DFT results

Within DD-PBE0 on HSE06 geometries, Zn substituting for Zr in m-zirconium oxide (charge -1, spin 1/2, about C1 symmetry, nucleus: O with 2 Zr at 2.08 to 2.13 Å and 1 O at 2.39 Å, with the most spin) (remark: this charge is never the stable one) is found to have a ¹⁷O Fermi contact term of -39.0 MHz, an anisotropic part b of the ¹⁷O hyperfine interaction (A∥ = a_iso + 2b) of -113 MHz, a nuclear quadrupole coupling constant of ¹⁷O of -13.0 MHz and a site spin magnetisation (Voronoi-cell integration) of 0.740 electrons. Within HSE, a Ba–Cu defect pair (Ba_Hf–Cu_i) in monoclinic hafnium dioxide (P2_1/c, no. 14) (charge +1, spin 1, about C1 symmetry, nucleus: O with 1 Cu at 1.93 Å and 3 Hf at 2.11 to 2.22 Å, 1.93 Å from the atom with the most spin) is found to have a ¹⁷O Fermi contact term of -19.9 MHz, an anisotropic part b of the ¹⁷O hyperfine interaction (A∥ = a_iso + 2b) of -8.27 MHz, a nuclear quadrupole coupling constant of ¹⁷O of -3.24 MHz, an EFG asymmetry parameter η of 0.83, a site spin magnetisation (Voronoi-cell integration) of 0.091 electrons and a s-orbital spin population in the atom's PAW sphere of 0.005 electrons. Within HSE, a Ge–Zn defect pair (Ge_Ga–Zn_Ga) in monoclinic gallia (charge +1, spin 1/2, on the Ga site with 4 O at a mean 1.84 Å and the Ga site with 4 O at a mean 1.84 Å, about C1 symmetry, nucleus: O with 3 Ga at 1.87 to 2.02 Å, 2.41 Å from the atom with the most spin) is found to have a ¹⁷O Fermi contact term of -50.9 MHz, an anisotropic part b of the ¹⁷O hyperfine interaction (A∥ = a_iso + 2b) of -38.2 MHz, a nuclear quadrupole coupling constant of ¹⁷O of 1.43 MHz, an EFG asymmetry parameter η of 0.01, a site spin magnetisation (Voronoi-cell integration) of 0.225 electrons and a s-orbital spin population in the atom's PAW sphere of 0.008 electrons. A La–vacancy defect pair (La_Al–V_O) in α-aluminium oxide (R-3c, no. 167) (charge -1, spin 1/2, about C1 symmetry, nucleus: O with 4 Al at 1.85 to 1.97 Å, 3.62 Å from the atom with the most spin) was studied in DD-PBE0 on HSE06 geometries, where its ¹⁷O Fermi contact term equals -47.4 MHz, its anisotropic part b of the ¹⁷O hyperfine interaction (A∥ = a_iso + 2b) equals -3.82 MHz, its nuclear quadrupole coupling constant of ¹⁷O equals 1.99 MHz and its site spin magnetisation (Voronoi-cell integration) equals 0.036 electrons. Within HSE, a La–Sr defect pair (La_Zr–Sr_Hf) in ordered Hf0.5Zr0.5O2 (Pc, no. 7) (polar orthorhombic phase, Hf and Zr in alternate (001) planes, charge 0, spin 1/2, about C1 symmetry, nucleus: O with 2 Zr at 2.06 to 2.13 Å and 1 Hf at 2.15 Å, 2.75 Å from the atom with the most spin) (remark: the defect's images may have set the spin's place) is found to have a ¹⁷O Fermi contact term of -3.87 MHz, an anisotropic part b of the ¹⁷O hyperfine interaction (A∥ = a_iso + 2b) of -4.34 MHz, a nuclear quadrupole coupling constant of ¹⁷O of 1.24 MHz, an EFG asymmetry parameter η of 0.58, a site spin magnetisation (Voronoi-cell integration) of 0.024 electrons and a s-orbital spin population in the atom's PAW sphere of 0.001 electrons.